DFT results

Task: estimate the GGA-PBEsol result for the (10-10) surface of ZrTa2C3 [P-3m1] (8.3 Å film).
Answer: work function 4.50 eV

Task: estimate the GGA-PBEsol result for the ZrTiSi2(010) surface [P21/m] (5.5 Å film).
Answer: work function 3.94 eV

Task: estimate the GGA-PBEsol result for the cubic Ti2C(001) surface (8.6 Å film).
Answer: work function 3.85 eV

Task: estimate the GGA-PBE result for a sheet of VHfS4 [P2/m] (1 layer).
Answer: work function 5.94 eV

Task: estimate the r²SCAN result for a (11-20) film of Ce2NAs (about 8 Å thick (on the ordered crystal's own axes)).
Answer: work function 2.62 eV

Q: What does GGA-PBE give for a neutral Nb vacancy (VNb) in a sheet of NbSe2 (36-atom cell)?
A: The work function is 5.46 eV.

Q: What does GGA-PBE give for the HfTiN2(11-20) surface [P-6m2] (6.1 Å film)?
A: The work function is 3.58 eV.

Task: estimate the GGA-PBEsol result for the NiPt(10-10) surface [R-3m] (5.4 Å film).
Answer: work function 5.24 eV

Task: estimate the LDA result for a (10-10) film of PtCrSb2 (about 7 Å thick, with P for the outermost Sb).
Answer: work function 5.04 eV

Task: estimate the GGA-PBE result for the TaNb2CN2(001) surface [Immm] (14.0 Å film).
Answer: work function 3.30 eV

Task: estimate the r²SCAN result for the TaNb2N3(10-10) surface [R32] (7.4 Å film).
Answer: work function 4.20 eV

Task: estimate the LDA result for the (111) surface of purple plague (AuAl2) [Fm-3m] (3.5 Å film) (remark: doubtful: the k-mesh, or the interpolation on it, may be too coarse).
Answer: work function 4.28 eV

Q: What does GGA-PBEsol give for the (100) surface of CdAl2 [Immm] (4.3 Å film)?
A: The work function is 4.33 eV.

Task: estimate the r²SCAN result for the NbPS(001) surface [Immm] (12.0 Å film).
Answer: work function 5.29 eV

As measured, ZrN (Fm-3m) has a work function of 3.9 eV.
Q: What does GGA-PBEsol give for the rock-salt ZrN(001) surface [Fm-3m] (6.8 Å film)?
A: The work function is 2.24 eV.

Task: estimate the LDA result for the (0001) surface of WPb2 [P6222] (10.2 Å film).
Answer: work function 4.28 eV

Task: estimate the PBE+D3(BJ) result for a sheet of HfTe2 [P-3m1] (1 layer).
Answer: work function 4.69 eV

Q: What does GGA-PBEsol give for a (110) film of ZrC (about 8 Å thick)?
A: The work function is 3.56 eV.

Task: estimate the LDA result for the (110) surface of AuInSn [C2/m] (10.7 Å film).
Answer: work function 4.45 eV

Q: What does r²SCAN give for the (111) surface of HfRh3 [Pm-3m] (11.2 Å film)?
A: The work function is 4.53 eV.

Task: estimate the GGA-PBE result for the Ga3Ge2(10-11) surface [R-3m] (10.5 Å film).
Answer: work function 4.09 eV

Q: What does LDA give for the Fe2CuNi(110) surface [P4/mmm] (3.6 Å film)?
A: The work function is 4.57 eV.

Task: estimate the GGA-PBE result for the MgHgS2(110) surface [P4/mmm] (10.9 Å film).
Answer: work function 4.97 eV

Q: What does WC give for the TiAl4(001) surface [Immm] (14.0 Å film)?
A: The work function is 4.62 eV.

Q: What does LDA give for a sheet of TaTe2 [P63mc] (4 layers)?
A: The work function is 5.24 eV.

Q: What does LDA give for the (11-20) surface of NiCuSb2 [P-3m1] (4.0 Å film)?
A: The work function is 4.42 eV.

Task: estimate the GGA-PBE result for a (0001) film of AuAg3 (about 7 Å thick, with Cu for the outermost Ag).
Answer: work function 4.78 eV

Task: estimate the HSE result for an As-on-S substitution (AsS) (site 1 of 2) in a sheet of Hf3S5Se (20% As) (remark: doubtful).
Answer: work function 6.65 eV

Task: estimate the LDA result for the anti-rutile Ti2N(100) surface (12.4 Å film).
Answer: work function 3.46 eV

Q: What does GGA-PBE give for the (110) surface of ScTaGaAl [Pmm2] (9.4 Å film)?
A: The work function is 4.30 eV.

Q: What does GGA-PBEsol give for the Ru2Si(001) surface [Pnma] (3.7 Å film)?
A: The work function is 4.56 eV.

Q: What does r²SCAN give for the Hf2TiC3(001) surface [Immm] (14.3 Å film)?
A: The work function is 3.43 eV.